{"formula": "underdense amorphous InGaZnO4 of density 4.75 g/cm³", "case": "O atom (bonded to 1 In, 1 Ga and 1 Zn; 2.68 Å from the defect) at interstitial H (charge -1; as a hydroxyl; nearest metals Ga at 2.4 Å, Zn at 2.6 Å, In at 2.6 Å, Ga at 3.0 Å and Ga at 3.1 Å)", "xc": "DFT (r2SCAN)", "remark": "such values missed their lab check; a learned potential made the glass; metals trap two of the electrons, and in HSE06 such forms are almost never as stable as charge +1; includes a lasting rearrangement of the glass", "quadrupole coupling C_Q of ¹⁷O [MHz]": 5.07, "field-gradient asymmetry η": 0.46}